Computed values

an isolated pair of neutral O and Cr atoms, lowest electronic state found, spin-unrestricted
functional: scalar-relativistic r2SCAN
net number of unpaired spins (0.4 Å apart): 0.00
net number of unpaired spins (0.45 Å apart): 0.00
net number of unpaired spins (0.5 Å apart): 2
net number of unpaired spins (0.6 Å apart): 2
net number of unpaired spins (0.7 Å apart): 2
net number of unpaired spins (0.8 Å apart): 2

a-InZnO (In:Zn = 1:2), interstitial H (charge 0; as H on metal; nearest metals Zn at 1.8 Å, Zn at 2.0 Å, In at 2.2 Å, Zn at 3.1 Å and Zn at 3.1 Å)
functional: r²SCAN
remark: not checked against measurements; a learned potential made the glass; the structure isn't a minimum in HSE06; this form is never the stable one in HSE06
standard deviation of the whole ESR pattern from In, Ga and H hyperfine splittings: 22.3 mT
standard deviation of the whole ESR pattern from In, Ga and H hyperfine splittings (without the nucleus that adds most): 12.4 mT
participation ratio of the spin (as a share of a cell of about 160 atoms): 0.058

clean Al(111), Cl atom (in Cl3Mo; bonded to Mo, and to Al of the surface; one of 3 alike) of the adsorbed product of the step MoCl4* → MoCl3* + Cl* (earlier: MoCl5 dissociates at its bond to Cl), coverage 0.91 per nm²
functional: r2SCAN ΔSCF on r2SCAN+rVV10 geometries
remark: its lab check passed, but had no case like this; the product may have lower forms
core-level Cl 2p3/2 binding energy (from the Fermi level, calibrated to one measured line): 198.76 eV

cubic BAs (F-43m), P on B's site, charge +2
functional: HSE
remark: from a small supercell, whose images affect the defect strongly
distance from P to As (the 4 nearest As): 2.28 Å
stretching force constant between P and As (the 4 nearest As): 10.0 eV/Å²

underdense amorphous InGaZnO$_4$ of density 4.75 g/cm³, O atom (neighbours Ga at 1.92 Å (which has 4 O), In at 2.04 Å (5 O), In at 2.08 Å (4 O); 2.49 Å from the defect) at an O vacancy holding one H (charge -1; as H on metal; the missing O was bonded to 1 In, 1 Ga and 2 Zn; nearest metals Zn at 1.7 Å, Ga at 2.0 Å, Zn at 2.3 Å, In at 2.5 Å and Zn at 3.2 Å)
functional: LAK ΔSCF on r2SCAN geometries
remark: not checked against measurements; a learned potential made the glass; it may ionize in a larger cell; metals trap two of the electrons, and in HSE06 such forms are almost never as stable as charge +1; without the cell's charged background, about 0.2 eV higher per unit of positive charge
core-level O 1s binding-energy shift (relative to its element's mean in the defect-free film): -0.24 eV

MoO$_2$F$_2$(ads) → MoO$_2$F(ads) + F(ads) on the Mo(110) surface
functional: optB88-vdW//rev-vdW-DF2
remark: the same calculation in rev-vdW-DF2 missed its lab check; the saddle has no imaginary mode on a rigid slab; it probably has a faster way to split
activation barrier from the adsorbed reactant: 0.42 eV
energy of the transition state relative to the gas-phase reactant: -3.66 eV

the reaction Mo(NH2)F6* → Mo(HF)(NH)F5* on Mo/N-terminated β-Mo2N(001)
functional: optB88-vdW//rev-vdW-DF2
remark: the same calculation in rev-vdW-DF2 missed its lab check; only an estimate, as no saddle converged
activation barrier from the adsorbed reactant: 1.21 eV

*Ta(NH)Br$_3$ + *H → *Ta(NH)Br$_2$ + *HBr step over N-terminated ε-phase TaN(10$\bar{1}$1)
functional: r2SCAN+rVV10//rev-vdW-DF2
remark: the same calculation in rev-vdW-DF2 missed its lab check; the path may rise further; only an estimate, as no saddle converged
activation barrier from the separately adsorbed reactants: 4.66 eV

SiO$_2$ (amorphous, dried, strained exposed Si, 1.4 free OH/nm²), reaction BuSH → SBu* + H* (by S-H scission, opening one of the surface's Si-O bonds; BuSH = butanethiol), 1.45 nm² cell, gas at 10 Pa
functional: transition-state theory on rev-vdW-DF2//r2SCAN+rVV10
remark: this method missed its lab check on sticking probabilities; one patch of a glass that a learned potential made; the product can fall back, so it assumes a further step that takes 1 s; the slab has a lower form
log10 of the net rate per site in s⁻¹, ignoring competing reactions (150 °C): 4.4
log10 of the net rate per site in s⁻¹, ignoring competing reactions (250 °C): 2.4
log10 of the net rate per site in s⁻¹, ignoring competing reactions (350 °C): -0.2
log10 of the net rate per site in s⁻¹, ignoring competing reactions (450 °C): -2.1

diamond cubic Si (Fd$\bar{3}$m, cubic), Cr$_{\mathrm{Si}}$ defect, charge -1, spin 3/2, about C3v symmetry, nucleus: Si with 3 Si at 2.32 Å and 1 Cr at 2.43 Å, 2.43 Å from the atom with the most spin
functional: HSE
remark: the isotropic part lacks core polarization
isotropic ²⁹Si hyperfine coupling a: 34.9 MHz
axial ²⁹Si hyperfine coupling b (A∥ = a + 2b): 0.18 MHz

amorphous In-Ga-Zn oxide (In:Ga:Zn = 3:1:1), O atom (of those within 4 Å) whose 1s level changes most at interstitial H (charge -1)
functional: LAK ΔSCF on r2SCAN geometries
remark: not checked against measurements; a learned potential made the glass; without the cell's charged background, about 0.2 eV higher per unit of positive charge; most sites include a lasting rearrangement of the glass; most sites probably have a lower form
core-level O 1s binding-energy shift (relative to its element's mean in the defect-free film, mean over 16 sites): -0.39 eV
core-level O 1s binding-energy shift (relative to its element's mean in the defect-free film, lowest of 16 sites): -0.91 eV
core-level O 1s binding-energy shift (relative to its element's mean in the defect-free film, highest of 16 sites): 0.71 eV

vacuum-separated HfO$_2$ (100) slab containing 6 cation planes and constructed from the non-centrosymmetric orthorhombic structure (space group Pca2_1), polar axis c, with 1 NH3 taken up on each face per 25 Å² cell
functional: r2SCAN+rVV10
remark: not checked against measurements
surface stress along the cell's 5.01 Å edge (positive if tensile): -0.22 N/m
surface stress perpendicular to the cell's 5.01 Å edge (positive if tensile): -0.72 N/m
magnitude of the shear surface stress along the cell's 5.01 Å edge: 3.15 N/m